NO adlayer on Si-terminated Mo3Si(110), simulation cell of 1.35 nm² in the surface plane by RPBE//rev-vdW-DF2 (remark: not checked against measurements; the surface itself rearranges) -> ΔE_ads per adsorbate (mean, 11.8 nm^-2, negative = exothermic) -1.21 eV, ΔE_ads per adsorbate (mean, 13.3 nm^-2, negative = exothermic) -0.98 eV, ΔE_ads per adsorbate (mean, 14.0 nm^-2, negative = exothermic) -0.90 eV
wurtzite Al0.75Sc0.25N alloyed with Y at 8.33% of the cation sites, zero stress, single Al32Sc12Y4N48 SQS, homogeneous polarization switching via the nonpolar h-BN-like phase by r²SCAN (remark: not checked against measurements) -> activation barrier for ferroelectric switching 133.8 meV per formula unit, energy difference between the reversed and initial states at fixed dopant positions 14.1 meV per formula unit
gaseous BCl2(OiPr), name: dichloro(isopropoxy)borane by CCSD(T)//ωB97X-D3(BJ) (remark: not checked against measurements) -> IE_v 11.35 eV, ionization energy (adiabatic) 10.54 eV
AlN in P63mc, glide on (0001) with slip vector 1/3[1-100], glide set, n = 2×10²⁰ cm⁻³ by LDA on r2SCAN geometries (remark: not checked against measurements) -> γ_usf with in-plane atomic positions held fixed and relaxation along the plane normal 2442 mJ/m², generalised stacking fault energy at complete slip, with relaxation restricted to the normal direction 148 mJ/m²
H* on Rh(211) by r2SCAN+rVV10//rev-vdW-DF2 (remark: the same calculation in rev-vdW-DF2 missed its lab check; the slab's lower magnetic state isn't used) -> E_f [reference species: H2(g)] -0.68 eV
InGaZnO4 (amorphous, low density, 4.75 g/cm³), O atom (bonded to 1 In, 1 Ga and 1 Zn; 2.64 Å from the defect) at an O vacancy (charge 0; the missing O was bonded to 2 In and 1 Ga; nearest metals Ga at 1.9 Å, In at 1.9 Å, In at 2.4 Å, Zn at 3.3 Å and Zn at 3.4 Å) by r²SCAN (remark: such values missed their lab check; a learned potential made the glass; the structure isn't a minimum in HSE06) -> ¹⁷O quadrupole coupling constant (C_Q) 4.95 MHz, electric field gradient asymmetry parameter 0.33
α-quartz GeO2, As-for-O substitution (As_O) by DD-RSH-CAM (remark: this method missed its lab check on levels) -> no-phonon line energy for hole trapping by the defect in charge state -1 6.37 eV, Franck-Condon shift dFC for capture of a hole by a center of charge -1 1.01 eV, average phonon energy for hole capture in charge state -1 62 meV, lower bound to the Huang-Rhys S factor for hole capture at a centre in charge state -1 16.2, classical energy barrier for hole capture by multiphonon emission at charge -1 7.17 eV, PL band maximum ħω_max for radiative capture of a VBM hole in charge state -1 5.37 eV
AuLuGe in P63mc, r²SCAN geometry by HSE -> vF (Fermi-surface average) 5.30 ×10⁵ m/s
clean Au(111), ordered monolayer of the thiol C10H5F17S (R-SH → RS* + ½ H2, R = 1H,1H,2H,2H-perfluorodecyl), surface density 3.43 molecules per nm², 1 in each cell by rev-vdW-DF2 (remark: this kind of calculation missed its lab check; without the metal adatoms that real thiolates bind; without the herringbone reconstruction) -> monolayer thickness (top atom of the uncoated surface to top atom of the molecules, excluding H) 13.7 angstrom
Mo in Im-3m, Ti_Mo-H_i pair, supercell with 108 lattice sites by r²SCAN (remark: not checked against measurements) -> binding energy of the lowest-energy configuration found (positive = attractive) 0.245 eV
the gas-phase reaction Al(N(CH3)2)2F → Al(N(CH3)2)F + N(CH3)2 by rev-vdW-DF2//PBE0-D3(BJ) (remark: not checked against measurements) -> ΔH_298K of reaction 353.1 kJ/mol
aqueous-phase oxidation of the Ge-H bond in the GeH(GeH3)F-H cluster model of Ge by the HO2⁻ anion, extra explicit H2O: 3, etchant: 1 mol/L, reaction type: multistep oxidation by ωB97M-V/C-PCM//B3LYP-D4 (remark: this method missed its lab check; the change with temperature is unreliable; probably too high, as this functional overestimates saddles with a long O-O bond; ωB97M-V's barriers for Ge and SiGe are far above those from measured etch rates) -> base-10 logarithm of the per-bond Eyring rate in s⁻¹ at 80 °C and an etchant concentration of 1 mol L⁻¹ -4.9
defect complex of Hf_In and H near the interface of amorphous HfO2 on amorphous In2O3, 3.0 Å into the a-In2O3 from interface 1 by HSE (remark: one site in one model; this method missed its lab check) -> isotropic HFCC (17O) of the atom with the largest spin population, charge state +3 -56.3 MHz
O-decorated hcp Ru (10 -6 -4 1)/(8 -6 -2 -9) 70° asymmetric GB, lowest-energy configuration from the search, coverage 1.99 nm⁻² by r²SCAN (remark: the solute changed the boundary's structure) -> nearest-neighbour O–Ru spacing (minimum) 1.99 angstrom, average Bader partial charge on solute oxygen atoms -0.98 e, avg. Voronoi volume (O solutes) 12.6 Å3
amorphous Si3N4 with 4.3×10¹⁴ cm⁻² NH2 and 4.3×10¹⁴ cm⁻² NH, reaction BuNH2 → C4H11N* (in which the surface's N-Si bond parts; BuNH2 = butylamine), 1.16 nm² surface unit cell, gas-phase pressure of 10 Pa by transition-state theory on ωB97M-V//r2SCAN+rVV10 (remark: r2SCAN+rVV10 missed its lab check on sticking probabilities; its edge-sharing tetrahedra may be unusually reactive; one patch of a glass that a learned potential made; other bonds change too; the product can fall back, so it assumes a further step that takes 1 s; the slab has a lower form) -> common logarithm of the net per-site reaction rate in s⁻¹ at 150 °C, competition from other reactions ignored -3.5, common logarithm of the net per-site reaction rate in s⁻¹ at 250 °C, competition from other reactions ignored -3.1, common logarithm of the net per-site reaction rate in s⁻¹ at 350 °C, competition from other reactions ignored -4.1, common logarithm of the net per-site reaction rate in s⁻¹ at 450 °C, competition from other reactions ignored -5.5
amorphous indium gallium zinc oxide with an atomic ratio of In:Ga:Zn = 2:1:1, O atom (bonded to 3 In and 1 Zn; 3.15 Å from the defect) at an O vacancy holding one H (charge -1; as H on metal; the missing O was bonded to 3 In and 1 Zn; nearest metals In at 2.0 Å, In at 2.1 Å, Zn at 2.3 Å, In at 2.5 Å and Zn at 3.3 Å) by r²SCAN (remark: such values missed their lab check; a learned potential made the glass; it may ionize in a larger cell; metals trap two of the electrons, and in HSE06 such forms are almost never as stable as charge +1; includes a lasting rearrangement of the glass) -> ¹⁷O quadrupole coupling constant (C_Q) 2.52 MHz, electric field gradient asymmetry parameter 0.40